zinc fluorogermanate (P3̄1c) / r2SCAN meta-GGA (remark: doubtful) / hole mass (harmonic mean over directions) 5.489 m_e
Ti₆W₅Ru (Immm) / r2SCAN meta-GGA / density 11.54 g/cm³ / mean distance to the nearest neighbour 2.698 Å / lattice constant a 4.447 Å / lattice constant b 6.365 Å / lattice constant c 13.29 Å / mean distance from the Ti site to its 8 nearest neighbours 2.732 Å
CuAgSn (R-3m) / r2SCAN meta-GGA / formation energy 0.10 eV/atom
In₂B₂PAs₃ (Cm), under biaxial strain of -0.75% in the (010) plane / r2SCAN meta-GGA / lattice constant a 13.63 Å / lattice constant b 3.775 Å / lattice constant c 6.704 Å / density 5.396 g/cm³ / mean distance to the nearest neighbour 2.205 Å / shortest distance from In to its first shell of neighbours 2.500 Å
ordered Sr₁.₅Ca₁.₅Pb₅ (C2) / PET-OMat-S (machine-learned potential) / lowest optical phonon at the zone centre (negative if imaginary) 24.18 cm⁻¹
SbSe2 (C2/m) / mBEEF (remark: doubtful: it includes the strain energy of another functional's geometry) / formation energy -0.14 eV/atom
Fe₇Al (I4/mmm), +3.6% (001) biaxial strain, out-of-plane dimension fixed / MEAM (force field) / energy relative to the unstrained cell 30.73 meV/atom / mean in-plane stress, positive in tension 10.56 GPa
ordered Zr₀.₂₅Ti₀.₇₅O₂ (Pm), uniaxial strain ε = -1.2% along [010] / DFT (PBEsol) / mean electron effective mass 3.71 m_e
PtAuPb₂ (P3̄m1) / DFT (PBEsol) / lowest optical phonon at the zone centre (negative if imaginary) 69.45 cm⁻¹
EuAg₂Si₂ (I4/mmm) / DFT (PBEsol) / density of states within about 0.2 eV of the Fermi level 1.391 states/eV per atom / spin polarisation near the Fermi level 80.20 % / largest spin moment on one atom 6.454 μB
C4H9N5 (C2/c), -1% biaxial strain in the (001) plane / r2SCAN+D3(BJ) / mean electron effective mass 3.91 m_e
Sr₂CuF₈ (C2/m) / r2SCAN meta-GGA / net magnetic moment 0.09 μB/atom
C₁₆H₂₄B₂P₂ (P1̄), P = 2 GPa / mBEEF / hole mass (harmonic mean over directions) 1.773 m_e
C2H6N10S2 (P-1), -1% biaxial strain in the (001) plane / PBE0-1/3 / calculated band gap 4.79 eV
Co3Cu8 (C2/m) / SOGGA / calculated band gap 0.00 eV
Co₄Mn₃Fe (Im3̄m) / DFT (PBEsol) / volume 11.1 Å³/atom
ZrPd₂Cu (I4/mmm), under biaxial strain of -3% in the (110) plane / EAM (force field) (remark: doubtful: it relaxed to a cell whose proportions differ from the given one's by over 8%) / energy relative to the unstrained cell 22.66 meV/atom / mean in-plane stress, positive in tension -7.530 GPa
Mo₄WAl (C2/m), under biaxial strain of +2% in the (001) plane / TASK / density of states within about 0.2 eV of the Fermi level 0.519 states/eV per atom
Ni₈N (Fm3̄m), spin-unpolarized / RPA@PBEsol (remark: doubtful: it includes the strain energy of another functional's geometry) / energy relative to the ferromagnetic start 2.74 meV per Ni atom
Zr₂GaB (R3̄m), under biaxial strain of +1% in the (112̄0) plane / SevenNet-l3i5 (machine-learned potential) / volume 18.1 Å³/atom
MgTiHgGa (Pmmm) / vdW-DF-C09 / formation energy -0.35 eV/atom
Ga3AlNAs3 (Pmm2) / GFN1-xTB (tight binding) / volume 20.1 Å³/atom
GdVO4 (I41/amd), +1% uniaxial strain along [110] / r2SCAN meta-GGA / net magnetic moment 1.17 μB/atom
MgCeNi₂P₂ (P3̄m1) / PBEsol+SOC / density of states within about 0.2 eV of the Fermi level 0.807 states/eV per atom